C14H8AgN5 in C2/c, no. 15 | r2SCAN+rVV10 | bulk modulus K: 22 GPa
Zn2NiF6 in C2/m, no. 12 | hybrid DFT (HSE06) | size of the largest magnetic moment inside any nickel atomic sphere: 1.76 μ_B